bare monoclinic ZrO2(-111), F atom (bonded to W, and to Zr of the surface; one of 3 alike) of intact adsorbed WF6, coverage 0.75 per nm² | r2SCAN+rVV10 (remark: at best metastable, as a reacted form is lower) | r(F-W) 1.99 angstrom | F–Zr(surf) bond length 2.23 angstrom | z − z(top heavy atom of the adsorbate-free surface) 1.2 angstrom